amorphous In-Ga-Zn-O (In:Ga:Zn = 1:4:1), Ga atom (bonded to 4 O; 3.49 Å from the defect) at an O vacancy (charge 0; the missing O was bonded to 3 Ga; nearest metals Ga at 2.2 Å, Ga at 2.3 Å, Ga at 2.3 Å, Zn at 2.8 Å and Ga at 3.1 Å)
functional: LAK on r²SCAN geometries
remark: such values missed their lab check; a learned potential made the glass; includes a lasting rearrangement of the glass
⁷¹Ga C_Q: -20.0 MHz

amorphous Ga2O3 (a-Ga2O3), Ga atom (bonded to 4 O; 3.97 Å from the defect) at an O vacancy (charge +2; the missing O was bonded to 2 Ga; nearest metals Ga at 2.5 Å, Ga at 2.9 Å, Ga at 3.2 Å, Ga at 3.4 Å and Ga at 3.6 Å)
functional: HSE06 on r²SCAN geometries
remark: such values missed their lab check; a learned potential made the glass; includes a lasting rearrangement of the glass
⁷¹Ga C_Q: -12.6 MHz

amorphous In-Ga oxide (In:Ga = 1:5), Ga atom (bonded to 5 O at 1.89 to 2.07 Å), defect-free, quenched sample 7
functional: HSE06 on r²SCAN geometries
remark: such values missed their lab check; a learned potential made the glass; the sign means little, as η is near 1
⁷¹Ga C_Q: 10.6 MHz

amorphous oxide of Ga and Zn in the atomic ratio 2:1, Ga atom (with a share of the trapped electrons; neighbours O at 1.86, 1.87 and 1.92 Å; nearest metal Ga at 2.43 Å; 1.75 Å from the defect) at an O vacancy (charge 0; the missing O was bonded to 2 Ga and 1 Zn; nearest metals Ga at 1.4 Å, Ga at 1.7 Å, Zn at 2.3 Å, Ga at 3.1 Å and Ga at 3.1 Å)
functional: LAK on r²SCAN geometries
remark: such values missed their lab check; a learned potential made the glass
⁷¹Ga C_Q: 12.2 MHz
asymmetry parameter η of the electric field gradient tensor: 0.80